Calculated properties

Q: What does G0W0 from r2SCAN give for Cu2BN (R3m)?
A: The hot-electron lifetime at 2 eV (G0W0) is 5.3 fs, the G0W0 electron inelastic mean free path at 2 eV is 4.5 nm, the G0W0 electron inelastic mean free path at 5 eV is 1.4 nm, the G0W0 hole lifetime at 2 eV is 23.3 fs and the hole λ$_{inel}$ (2 eV, G₀W₀) is 2.9 nm.

Q: What does G0W0 from r2SCAN give for YSe2S (Cmcm) (start: r²SCAN)?
A: The hot-electron lifetime at 2 eV (G0W0) is 9.8 fs, the G0W0 electron inelastic mean free path at 2 eV is 12.0 nm, the G0W0 hole lifetime at 2 eV is 15.0 fs, the hole λ$_{inel}$ (2 eV, G₀W₀) is 6.1 nm and the G0W0 electron inelastic mean free path at 5 eV is 3.4 nm.

Q: What does G0W0 from r2SCAN give for TiTa$_4$Ge$_3$ (I4/mcm, No. 140) (start: r²SCAN)?
A: The hot-electron lifetime at 2 eV (G0W0) is 10.8 fs, the G0W0 electron inelastic mean free path at 2 eV is 2.7 nm, the G0W0 hole lifetime at 2 eV is 10.2 fs, the hole λ$_{inel}$ (2 eV, G₀W₀) is 1.9 nm and the G0W0 electron inelastic mean free path at 5 eV is 0.4 nm.

Q: What does G0W0 from r2SCAN give for AgZn$_3$ (P$\bar{4}$m2, No. 115)?
A: The hot-electron lifetime at 2 eV (G0W0) is 19.3 fs, the G0W0 electron inelastic mean free path at 2 eV is 15.9 nm, the G0W0 electron inelastic mean free path at 5 eV is 5.0 nm, the G0W0 hole lifetime at 2 eV is 15.7 fs and the hole λ$_{inel}$ (2 eV, G₀W₀) is 12.0 nm.

Task: estimate the G0W0 from r2SCAN result for Mg$_2$TiNi$_2$ (P$\bar{3}$m1, No. 164).
Answer: hot-electron lifetime at 2 eV (G0W0) 4.4 fs, G0W0 electron inelastic mean free path at 2 eV 1.0 nm, G0W0 electron inelastic mean free path at 5 eV 0.9 nm, G0W0 hole lifetime at 2 eV 4.5 fs and hole λ$_{inel}$ (2 eV, G₀W₀) 0.5 nm

Task: estimate the G0W0 from r2SCAN result for Ag$_2$Sn (P$\bar{3}$m1, No. 164).
Answer: hot-electron lifetime at 2 eV (G0W0) 14.4 fs, G0W0 electron inelastic mean free path at 2 eV 18.7 nm, G0W0 electron inelastic mean free path at 5 eV 4.6 nm, G0W0 hole lifetime at 2 eV 11.1 fs and hole λ$_{inel}$ (2 eV, G₀W₀) 11.5 nm

Q: What does G0W0 from r2SCAN give for Hf$_5$CN$_4$ (I4/m, No. 87) (start: r²SCAN)?
A: The hot-electron lifetime at 2 eV (G0W0) is 8.8 fs, the G0W0 electron inelastic mean free path at 2 eV is 7.7 nm, the G0W0 hole lifetime at 2 eV is 7.4 fs, the hole λ$_{inel}$ (2 eV, G₀W₀) is 6.8 nm and the G0W0 electron inelastic mean free path at 5 eV is 1.1 nm.

Task: estimate the G0W0 from r2SCAN result for Ti$_3$SnN (Cmcm, No. 63) (start: r²SCAN).
Answer: hot-electron lifetime at 2 eV (G0W0) 3.6 fs, G0W0 electron inelastic mean free path at 2 eV 0.7 nm, G0W0 hole lifetime at 2 eV 5.0 fs, hole λ$_{inel}$ (2 eV, G₀W₀) 1.3 nm and G0W0 electron inelastic mean free path at 5 eV 0.3 nm

Task: estimate the G0W0 from r2SCAN result for CuAg$_2$Zn$_3$ (P4/mmm, No. 123).
Answer: hot-electron lifetime at 2 eV (G0W0) 24.5 fs, G0W0 electron inelastic mean free path at 2 eV 24.9 nm, G0W0 electron inelastic mean free path at 5 eV 5.4 nm, G0W0 hole lifetime at 2 eV 14.1 fs and hole λ$_{inel}$ (2 eV, G₀W₀) 11.7 nm

Q: What does G0W0 from r2SCAN give for Os4GaSi3 (P4/mmm) (start: r²SCAN)?
A: The hot-electron lifetime at 2 eV (G0W0) is 13.0 fs, the G0W0 electron inelastic mean free path at 2 eV is 5.4 nm, the G0W0 hole lifetime at 2 eV is 8.1 fs, the hole λ$_{inel}$ (2 eV, G₀W₀) is 3.6 nm and the G0W0 electron inelastic mean free path at 5 eV is 3.3 nm.

Q: What does G0W0 from r2SCAN give for KHfSb (P4/nmm, No. 129) (start: r²SCAN)?
A: The hot-electron lifetime at 2 eV (G0W0) is 3.8 fs, the G0W0 electron inelastic mean free path at 2 eV is 0.9 nm, the G0W0 hole lifetime at 2 eV is 6.3 fs, the hole λ$_{inel}$ (2 eV, G₀W₀) is 1.4 nm and the G0W0 electron inelastic mean free path at 5 eV is 0.5 nm.

Task: estimate the G0W0 from r2SCAN result for AgSb$_2$As (P4mm, No. 99).
Answer: hot-electron lifetime at 2 eV (G0W0) 7.3 fs, G0W0 electron inelastic mean free path at 2 eV 8.2 nm, G0W0 electron inelastic mean free path at 5 eV 2.4 nm, G0W0 hole lifetime at 2 eV 6.5 fs and hole λ$_{inel}$ (2 eV, G₀W₀) 6.6 nm